Computed values

A W atom (in F4W; bonded to 4 F, and to Al of the surface) of the adsorbed product of the step WF5* → WF4* + F* (earlier: WF6 dissociates at its bond to F) on clean Al(111) (surface coverage 0.91 nm⁻²) was studied in PBEsol ΔSCF on r2SCAN+rVV10 geometries (remark: not checked against measurements; not fully relaxed in its magnetic state; may be in another magnetic state; the product may have lower forms; less sure for a transition metal in a compound), where its W 4f7/2 BE shift from W with 6 bonded F neighbors in WF₆ vapor (WF of the adsorbate-free surface added) equals -9.01 eV.
Within HSE06 ΔSCF on r2SCAN+rVV10 geometries, a W atom (in F4W; bonded to 4 F, and to 3 O of the surface) of the adsorbed product of the step O-H* + O-WF5* → (O)2WF4* + HF (earlier: WF6 binds at O-H and loses F as HF) on hydroxylated alpha-phase Al₂O₃ (0001) with 15.3 × 10¹⁴ bridging OH groups per cm² (surface coverage 0.73 nm⁻²) (remark: not checked against measurements; the product may have lower forms; less sure, as electrons probably drifted into a level that the hole pulls down; less sure for a transition metal in a compound) is found to have a W 4f7/2 binding energy shift relative to W bonded to 6 F in gas-phase WF₆ of -5.23 eV.
A W atom (bonded to 6 F, and to Ge of the surface) of intact adsorbed WF6 on unpassivated germanium (100) in the p(2×2) tilted-dimer structure (surface coverage 0.78 nm⁻²) was studied in PBEsol ΔSCF on r2SCAN+rVV10 geometries (remark: not checked against measurements; partly dissociated, with a bond stretched by over 18%; less sure, as electrons probably drifted into a level that the hole pulls down; less sure for a transition metal in a compound), where its W 4f7/2 binding energy shift relative to W bonded to 6 F in gas-phase WF₆ equals -4.94 eV.
Within RPBE ΔSCF on r2SCAN+rVV10 geometries, a W atom (bonded to O and 4 Cl, and to O of the surface) of intact adsorbed WOCl4 on Ir(111), with a quarter layer of O in fcc hollows (2×2) (coverage 0.98 per nm²) (remark: not checked against measurements; partly dissociated, with a bond stretched by over 18%; at best metastable, as a reacted form is lower; a bond of the surface opens; less sure for a transition metal in a compound) is found to have a W 4f7/2 CLS after adding the surface's pre-adsorption work function (ref. W bonded to O and 4 Cl in WOCl₄ gas) of -3.58 eV.
Within r2SCAN ΔSCF on r2SCAN+rVV10 geometries, a W atom (in F4W; bonded to 4 F, and to 2 O of the surface) of the adsorbed product of the step WF5* → WF4* + F* (earlier: WF6 dissociates at its bond to F) on pristine (101̄0)-oriented slab of wurtzite-phase ZnO (surface coverage 0.75 nm⁻²) (remark: not checked against measurements; the product may have lower forms; less sure, as electrons probably drifted into a level that the hole pulls down; less sure for a transition metal in a compound) is found to have a W 4f7/2 binding energy shift relative to W bonded to 6 F in gas-phase WF₆ of -4.42 eV and a screening contribution to the W 4f7/2 binding energy shift with respect to W bound to 6 F atoms in gaseous WF₆ of -2.45 eV.
A W atom (in Cl4W; bonded to 4 Cl, and to 4 Co of the surface) of the adsorbed product of the step WCl5 → WCl4* + Cl* on clean Co(0001) (surface coverage 1.19 nm⁻²) was studied in r2SCAN ΔSCF on r2SCAN+rVV10 geometries (remark: not checked against measurements; the program warned about the relaxation's electronic state; the product may have lower forms; about the mean of a spin-split line; may include a change of magnetic state; less sure for a transition metal in a compound), where its W 4f7/2 BE shift from W with 6 bonded F neighbors in WF₆ vapor (WF of the adsorbate-free surface added) equals -8.88 eV and its final-state (FS) term of the W 4f7/2 CLS (ref. W bound to 6 F in WF₆ gas, adsorbate-free surface WF added) equals -4.62 eV.